At the transition-state theory on optB88-vdW//r2SCAN+rVV10 level, the reaction O-H* + MoCl5 → O-MoCl4* + HCl at a full inhibitor layer of methanesulfonic acid (bound by MeSO3H + OH* → CH3SO3* + H2O; 3.4 per nm²), less one molecule per cell, on amorphous SiO2 with 4.1 OH per 100 Å² of surface (in-plane cell area 1.45 nm², pressure of the gas 10 Pa) (remark: not checked against measurements; an unconfirmed saddle; one patch of a glass that a learned potential made; the separated products may be too high; the slab has a lower form; with estimated vibrations) shows a log10 of net reaction events per site per second at 250 °C, disregarding competing reactions of -7.3, a log10 of net reaction events per site per second at 400 °C, disregarding competing reactions of -6.0 and a log10 of net reaction events per site per second at 550 °C, disregarding competing reactions of -5.1.